Computed values

Calculations on ordered Sr0.75Ca0.25B2O4 (P-1) with r2SCAN yield a density of 3.44 g/cm³, a formation energy with respect to competing phases of 17 meV per atom and a cohesive energy of the solid of 6.53 eV per atom. Calculations on Ga4ZnSb4Te (P1) with r²SCAN+rVV10 yield a formation energy from the elements of -0.2 eV per atom.